First-principles data

compound; symmetry; method; magnetic moment per atom [μB per atom]
EuLuAgTe3; Cmcm; r2SCAN+rVV10; 1.17